Computed values

Compound, Space group, Case, Method, Remark, Result
Mo(N(CH3)2)4 adsorbed on Mo/N-terminated β-Mo2N(001), -, -, RPBE//rev-vdW-DF2, the same calculation in rev-vdW-DF2 missed its lab check, "adsorption energy (negative values indicate binding) -0.47 eV; formation energy relative to Mo(s), CH₄(g), NH₃(g) and H₂(g) 10.47 eV"
H:Si(001)-2×1, -, "band of the wag of GeH2 bonded to two Si (mixed with the twist of GeH2 bonded to two Si; one mode per cell) at the reacting site before the step H* + H* → H2(g) (with one atom from each of two neighbouring top atoms that aren't dimerised (SiH-H and GeH-H); each site atom also has an outer H), 2.4 nm² per periodic cell", DFT (PBEsol), not checked against measurements, IR intensity per cell with the field normal to the surface 0.0 km/mol
(101)-oriented α-cristobalite SiO₂ with a single-silanol surface concentration of 4.9 × 10¹⁴ cm⁻², -, "C atom (in C6H15HfN2; bonded to 3 H and C; 4.1 Å above the adsorbate-free surface's top heavy atom) of the adsorbed product of the step O-Hf(NEtMe)3* → O-Hf(NEtMe)(NMeCHMe)* + HNEtMe (earlier: Hf(NEtMe)4 binds at O-H and loses NEtMe as HNEtMe), θ = 0.61 nm⁻²", HSE06 ΔSCF on r²SCAN+rVV10 geometries, "its lab check passed, but had no case like this; the product may have lower forms", binding energy Eb of the carbon 1s level with respect to the vacuum level of the surface without adsorbates (calibrated to one measured line) 289.96 eV
a-HfSiO₄, -, "one triplet O2 molecule, most stable location in one simulation box, center-to-nearest-atom distance in undisturbed glass: 2.68 Å, shortest O···O contact: 2.68 Å", PBE0-D3(BJ) on r²SCAN+rVV10 geometries, not checked against measurements; a learned potential made the glass; the search can miss sites where the gas takes an electron or reacts, "insertion energy (from the gas phase, negative when bound) 0.00 eV"
the gas-phase dissociative ionization e⁻ + PCl2(NHMe) → PCl(NHMe)⁺ + Cl + 2 e⁻, -, -, CCSD(T)//ωB97X-D3(BJ), not checked against measurements, minimum energy thermochemically required for the reaction at 0 K 10.32 eV
CH₃NH₂(a) → CH₃(a) + NH₂(a) on the iridium (111) surface, -, -, r²SCAN+rVV10//rev-vdW-DF2, not checked against measurements, reaction energy for separately adsorbed reactants and products 0.17 eV
C, Fd-3m, "interstitial Cr, neutral", PBEsol (partly with r²SCAN force constants) + T-matrix and Boltzmann transport, "the same calculation in r2SCAN missed its lab check; from a small supercell, whose images affect the defect strongly; rough, as a distortion around the defect is nearly unstable", defect concentration for a 10% reduction in lattice thermal conductivity at 300 K 6.7e+17 per cm³; defect concentration for a 50% reduction in lattice thermal conductivity at 300 K 7.9e+18 per cm³
Y-doped rutile TiO₂ with 2 Y replacing Ti and 1 O vacancy per 8 formula units, -, "min-energy config. found, (110) film, 0% biaxial strain, SG Imm2, ideal rutile axes, a ≤ b, monodomain, 0 K, const. strain", r²SCAN+rVV10 with PBEsol's Born charges and ε∞, this method missed its lab check; for one orientation of the dopants; undoped rutile TiO2 comes out much too soft, lowest eigenvalue of ε(0) 13.6; intermediate principal value of the static permittivity tensor 44.5; maximum principal static relative permittivity 45.1
beta-Si₃N₄ (0001) (clean surface), -, "N atom (bonded to 2 H and C, and to Si of the surface) of intact adsorbed aniline, θ = 0.67 nm⁻²", PBEsol ΔSCF on r²SCAN+rVV10 geometries, "not checked against measurements; the surface is metastable, as it has a lower form", N 1s core-level shift with respect to N bound to 2 H and C in gaseous aniline 1.98 eV
clean (100)-oriented TiN surface, -, "reaction Ru(EtCp)(dmpd) → Ru(EtCp)* + dmpd* (Ru(EtCp)(dmpd) = (2,4-dimethylpentadienyl)(ethylcyclopentadienyl)ruthenium) at a full inhibitor layer of 3-hexyne (bound by hexyne → C6H9* + ½ H2; 2.8 per nm²), supercell area 1.78 nm², p_gas = 10 Pa", transition-state theory on optB88-vdW//r²SCAN+rVV10, "not checked against measurements; from a constrained structure, not a true saddle; the final products' energy is unknown; with estimated vibrations", "log10 of the site-normalized net reaction rate in s⁻¹ at 150 °C, with competing channels neglected -53.4; log10 of the site-normalized net reaction rate in s⁻¹ at 250 °C, with competing channels neglected -43.5; log10 of the site-normalized net reaction rate in s⁻¹ at 350 °C, with competing channels neglected -36.7"
isolated Pd⁰–Pd⁰ atom pair, -, "lowest state identified, spin-unrestricted SCF", scalar-relativistic LDA, unlike r2SCAN's, 2M_S at R = 0.8 Å 2; 2M_S at R = 1.4 Å 0.00
the reaction Ti(N(CH3)2)2Cl* → Ti(N(CH3)2)2* + Cl* on Si-terminated C49-TiSi2(021) (axes a < c < b), -, -, r²SCAN+rVV10//rev-vdW-DF2, this method puts whole depositions too far uphill, reaction energy for separately adsorbed reactants and products -0.01 eV
an isolated pair of neutral Ba and Re atoms, -, "lowest electronic state found, head-on collision, by centre-of-mass energy", scalar-relativistic PBE0, not checked against measurements, classical turning point at 300 eV 1.015 Å; classical turning point at 1000 eV 0.762 Å; classical turning point at 3000 eV 0.562 Å
amorphous HfO₂ with 6.7 OH/nm², -, "H2O adsorbed on a full inhibitor layer of butylphosphonic acid (bound by BuPO3H2 + OH* → PC4H10O3* + H2O; 3.3 per nm²), in-plane cell area 1.19 nm²", r²SCAN+rVV10, includes a rearrangement of the surface; one patch of a glass that a learned potential made, closest approach of the molecule's O to any surface Hf atom 2.22 Å; closest approach of the molecule's H to any surface O atom 1.46 Å; closest approach of the molecule's H to any surface P atom 2.56 Å; maximum O-H bond elongation upon adsorption 7 %; net charge of the adsorbed molecule by Bader charge analysis -0.01 e
elemental ruthenium, #194, "decohesion at a (0001) layer of interstitial nitrogen atoms, 3.95 N atoms/nm² (1 per 4 primitive surface cells), charge-neutral supercell, cleaved between atomic layers 2.13 Å apart", RPBE on rescaled r²SCAN geometries, not checked against measurements, "relaxed ΔW_sep per N atom (bulk-to-surface E_seg, negative if embrittling) -2.92 eV; relative change in relaxed cleavage energy compared with the pristine crystal -37.1 %; Griffith work of fracture after relaxation (both fracture surfaces together) 3.06 J/m2"
"Co(0001), with a full layer of H in fcc hollows", -, surface Co atom (bonded to 12 Co; 2.0 Å below the surface's top heavy atom; one of 16 alike), PBEsol ΔSCF on r²SCAN+rVV10 geometries, about the mean of a spin-split line, Co 2p3/2 binding energy shift relative to the substrate peak -0.01 eV
gaseous SnF4(SMe2)⁺, -, "doublet, in loosely held pieces, cation of: (dimethyl sulfide)tetrafluorotin", ωB97X-D3(BJ), -, Sn-F distance (min.) 1.869 Å; r(Sn-S) 4.631 Å
amorphous indium-zinc oxide (1:3 In:Zn), -, "O atom (bonded to 2 In and 2 Zn; 3.81 Å from the defect) at an O vacancy holding two H (charge +2; as one H on metal and a hydroxyl; the missing O was bonded to 2 In and 2 Zn; nearest metals Zn at 1.8 Å, Zn at 2.3 Å, In at 2.5 Å, In at 2.6 Å and Zn at 2.8 Å)", DFT (r2SCAN), "not checked against measurements; a learned potential made the glass; without the cell's charged background, about 0.2 eV higher per unit of positive charge; with the core hole its sign may differ", "initial-state oxygen 1s core-electron binding energy minus its mean value in the film without defects -0.12 eV; O 1s binding energy shift without final-state effects, relative to the same atom in the absence of the defect -0.03 eV"
Cl_O in a-Ga₂O₃, -, "in place of an O atom that had three Ga nearest neighbors at 1.90, 1.90 and 1.98 Å", hybrid DFT (HSE06), a learned potential made the glass; not checked against measurements; one site in one model, "V_O filling energy per ½Cl₂ (charge 0 vacant, +1 occupied, εF at the CBM, negative if energy is released) -0.85 eV; V_O filling energy per ½Cl₂ (charge +2 vacant, +1 occupied, εF at the CBM, negative if energy is released) -2.09 eV"
gas-phase reaction AlMe2(nBu) → AlMe2 + nBu, -, -, a collision-limit estimate on r²SCAN-D4//PBE0-D3(BJ), not checked against measurements, log10 of the upper limit to the high-pressure-limit rate constant (s⁻¹) at 200 °C -13.1; log10 of the upper limit to the high-pressure-limit rate constant (s⁻¹) at 300 °C -7.3; log10 of the upper limit to the high-pressure-limit rate constant (s⁻¹) at 400 °C -3.3
oxidative attack of aqueous HO₂⁻ on the Si–Ge bond of the SiF₃–GeH₃ cluster model of SiGe, -, "reactants plus 3 explicit H2O, etchant conc. 1 M, multistep oxidative route", ωB97M-V/SMD//B3LYP-D4, "this method missed its lab check; no saddle was found, so a constrained structure stands in for it", "G_rel of the 1st TS (forming Si–O bond, 25 °C, zero at separated reactants) 18.9 kJ/mol"
Al(C₂H₅)₂Cl(ads) → Al(C₂H₅)₂(ads) + Cl(ads) on Al-terminated Al₃Ta(110), -, -, rev-vdW-DF2, this method missed its lab check, "activation barrier relative to the adsorbed reactant 0.51 eV; transition-state level on the energy profile, with the gas-phase reactant as zero -1.20 eV"
a-InGaZnO₄ cooled at a rate of 3 × 10¹² K/s, -, "O atom (bonded to 1 In and 2 Ga; 3.63 Å from the defect) at interstitial H (charge -1; as H on metal; nearest metals Ga at 1.6 Å, Zn at 2.0 Å, Ga at 2.7 Å, Ga at 2.8 Å and Zn at 3.0 Å)", HSE06 on r²SCAN geometries, such values missed their lab check; a learned potential made the glass; usually not the lowest form at this charge, ¹⁷O quadrupole coupling C_Q (eQV_zz/h) 5.39 MHz
"bcc Mo bicrystal with an asymmetric Σ17 61.9° boundary, (1 -5 5)/(-7 -1 1), containing interstitial C", -, "MLIP stability rank 2/64 (rank 1 most stable), solute coverage 0.71 atoms/nm²", RPBE, not checked against measurements, "binding energy relative to the solute's most stable bulk Mo site, negative when bound -1.81 eV"